Calculated properties

Within rev-vdW-DF2, the surface reaction AlHCl* → AlCl* + H* over θ-CuAl2(101) (Al/Cu termination) is found to have a Al-H distance in the transition state (breaking bond) of 2.15 Å, a magnitude of the transition state's imaginary frequency (rigid slab) of 613 cm-1, a net Bader charge on the adsorbate in the transition state of -0.34 e and a zero-point correction to the forward barrier of -0.06 eV.